Simulation summary

* ErH3 [P-3c1]: r2SCAN meta-GGA reflectivity (450 nm) 28 %, reflectivity (550 nm) 26 %, reflectivity (633 nm) 25 %, reflectivity (650 nm) 24 %
* V$_4$Fe intermetallic [C2/m]: r2SCAN meta-GGA reflectivity (450 nm) 55 %, reflectivity (550 nm) 58 %, reflectivity (633 nm) 61 %, reflectivity (650 nm) 61 %
* La2Pd5Pt [Pbam]: r2SCAN meta-GGA reflectivity (450 nm) 51 %, reflectivity (550 nm) 52 %, reflectivity (633 nm) 50 %, reflectivity (650 nm) 49 %
* TbNiGe2 [Cmcm]: r2SCAN meta-GGA reflectivity (450 nm) 48 %, reflectivity (550 nm) 46 %, reflectivity (633 nm) 50 %, reflectivity (650 nm) 50 %